r2SCAN+rVV10 run on hydroxylated MgO(111) surface with 13.1 bridging OH groups per nm², Zn atom (bonded to 2 C, and to O of the surface) of intact adsorbed ZnEt2, surface coverage 1.09 nm⁻² finished: shortest Zn-C bond distance = 1.99 angstrom, longest Zn–C bond length = 2.00 angstrom, d(Zn–O_surf) = 2.13 angstrom, z − z(top heavy atom of the adsorbate-free surface) = 2.1 angstrom